DFT results

compound	space group	case	method	remark	result	expt.
Ba2Sb2O7	Imma	-	DFT-PBEsol	-	average ε$_∞$ 4.463; direction-averaged n(0) 2.113	-
ordered Ba$_2$Sn$_{0.5}$Ge$_{0.5}$Se$_{0.5}$S$_{3.5}$	P1	-	DFT-PBEsol	-	average ε$_∞$ 5.456; direction-averaged n(0) 2.336	-
MgCuVO4	Cmcm	-	DFT-r2SCAN	-	average ε$_∞$ 5.436; direction-averaged n(0) 2.332	-
HgZn5S3Se3	P3m1	-	DFT-PBEsol	doubtful	average ε$_∞$ 7.540; lattice thermal conductivity (κ$_{xx}$ + κ$_{yy}$ + κ$_{zz}$)/3 at 300 K 3.545 W/mK; basal-plane (⊥ c) lattice thermal conductivity at T = 300 K 4.600 W/mK; c-axis lattice thermal conductivity at 300 K 1.436 W/mK; mean phonon thermal conductivity κ$_{ph}$ at 300 K, excluding phonon-isotope scattering 3.654 W/mK; direction-averaged n(0) 2.746	-
IrInS	Pmn2$_1$	-	DFT-PBEsol	doubtful	average ε$_∞$ 24.01; lattice thermal conductivity (κ$_{xx}$ + κ$_{yy}$ + κ$_{zz}$)/3 at 300 K 13.28 W/mK; mean phonon thermal conductivity κ$_{ph}$ at 300 K, excluding phonon-isotope scattering 13.59 W/mK; direction-averaged n(0) 4.900	-
ordered ZnSe$_{0.25}$Te$_{0.75}$	Amm2	-	DFT-PBEsol	doubtful	average ε$_∞$ 8.868; lattice thermal conductivity (κ$_{xx}$ + κ$_{yy}$ + κ$_{zz}$)/3 at 300 K 11.20 W/mK; mean phonon thermal conductivity κ$_{ph}$ at 300 K, excluding phonon-isotope scattering 11.57 W/mK; direction-averaged n(0) 2.978	-
BeCd3S4	I-42m	on the lattice of BeCd3Se4	DFT-PBEsol	doubtful	average ε$_∞$ 6.314; direction-averaged n(0) 2.513	-
ordered Mg$_{0.25}$Zn$_{0.75}$S$_{0.5}$Se$_{0.5}$	C2	-	DFT-PBEsol	-	average ε$_∞$ 6.081; direction-averaged n(0) 2.466	-
MgCdZnTe$_3$	Imm2	-	DFT-PBEsol	doubtful	average ε$_∞$ 7.663; direction-averaged n(0) 2.768	-
CaCdO2	Pnma	-	DFT-PBEsol	doubtful	average ε$_∞$ 5.260; direction-averaged n(0) 2.293	-
K$_2$InBr$_5$	C2	-	r2SCAN+D3(BJ)	-	average ε$_∞$ 2.605; direction-averaged n(0) 1.614	-
Cs$_4$H$_4$SeS$_3$	Cm	-	r2SCAN+D3(BJ)-ATM	-	average ε$_∞$ 2.727; direction-averaged n(0) 1.651	-
RbKCaSnO$_4$	P2/m	-	r2SCAN+D3(BJ)	-	average ε$_∞$ 3.409; direction-averaged n(0) 1.847	-
Li$_3$H$_2$At	I4/mmm	-	DFT-PBEsol	-	average ε$_∞$ 5.271; direction-averaged n(0) 2.296; double refraction (n$_e$ − n$_o$) 0.052	-
K$_2$SnZn$_2$Te$_4$	C2/m	-	DFT-PBEsol	doubtful	average ε$_∞$ 8.956; direction-averaged n(0) 2.993	-
FrCs2I3Cl6	C2/m	-	DFT-r2SCAN	-	average ε$_∞$ 3.216; direction-averaged n(0) 1.793	-
ordered AuInTe$_{0.5}$Se$_{1.5}$	P1	-	DFT-PBEsol	doubtful	average ε$_∞$ 11.44; direction-averaged n(0) 3.382	-
NaZrPO$_5$	C2/c	-	DFT-r2SCAN	-	average ε$_∞$ 3.162; direction-averaged n(0) 1.778	-
CaBi2S2O2	Cm	-	DFT-r2SCAN	-	average ε$_∞$ 5.849; direction-averaged n(0) 2.419	-
Zn4AlGa3O10	Fmm2	-	DFT-PBEsol	doubtful	average ε$_∞$ 4.730; direction-averaged n(0) 2.175	-
AgAlS$_2$	P-4m2	-	r2SCAN+D3(BJ)-ATM	-	average ε$_∞$ 5.262; direction-averaged n(0) 2.294; double refraction (n$_e$ − n$_o$) 0.134	AgAlS2 (chalcopyrite, I-42d): refractive index 2.3
CaZn$_3$Se$_3$Te	R3m	-	r2SCAN+D3(BJ)-ATM	doubtful	average ε$_∞$ 6.026; direction-averaged n(0) 2.455	-
AgAlSe$_2$	P3m1	-	EV93	-	average ε$_∞$ 8.570; direction-averaged n(0) 2.927	AgAlSe2 (chalcopyrite, I-42d): refractive index 2.47
ordered Cd$_{0.5}$Zn$_{0.5}$S$_{0.5}$Se$_{0.5}$	P-4m2	-	N12	doubtful	average ε$_∞$ 6.401; direction-averaged n(0) 2.530	-
LiBC4P4	P-43m	-	AK13	-	average ε$_∞$ 2.656; direction-averaged n(0) 1.630; double refraction (n$_e$ − n$_o$) 0.000	-
LiYRhSb	F-43m	-	DFT-PBEsol	doubtful	average ε$_∞$ 18.50; direction-averaged n(0) 4.301	-
Rb$_3$Ag$_3$Sb$_2$	R-3m	-	DFT-r2SCAN	-	average ε$_∞$ 6.896; direction-averaged n(0) 2.626	-
CsSrBiBr$_6$	P312	biaxially strained by +1.6% in the (11-20) plane	r2SCAN+D4	-	average ε$_∞$ 2.860; direction-averaged n(0) 1.691	-
ordered Cs$_{1.5}$Rb$_{0.5}$CuP	Pm	biaxially strained by -3.6% in the (100) plane	DFT-PBEsol	doubtful	average ε$_∞$ 7.384; direction-averaged n(0) 2.717	-
CaAl$_2$Ga$_2$O$_7$	P-1	-	DFT-PBEsol	-	average ε$_∞$ 3.116; direction-averaged n(0) 1.765	-
Cd3ZnSe4	P-43m	at 10 GPa	DFT-r2SCAN	-	average ε$_∞$ 6.407; direction-averaged n(0) 2.531; double refraction (n$_e$ − n$_o$) 0.000	-
ZnSiPSb	Cc	biaxially strained by +1.5% in the (001) plane	r2SCAN+D3(BJ)-ATM	doubtful	average ε$_∞$ 12.31; direction-averaged n(0) 3.509	-